Computed values

We ran DFT (LDA) on L12 Ni3Pt (space group Pm-3m) (remark: doubtful: it includes the strain energy of another functional's geometry) and found that its alloy formation energy referenced to the Fm$\bar{3}$m phases of nickel and platinum is -55.50 meV per atom. When CuAu-type NiPt is calculated with AM05 (remark: doubtful: it includes the strain energy of another functional's geometry), the alloy formation energy referenced to the Fm$\bar{3}$m phases of nickel and platinum is -71.91 meV per atom.